DFT results

Compound	Space group	Case	Method	Remark	Result
PdAsS	#198	-	PBEsol	-	heat of formation -0.43 eV/atom
(11-20) KBaSb surface	#194	6.0 Å thick	WC	doubtful: it includes the strain energy of another functional's geometry	γ_surf 0.40 J/m^2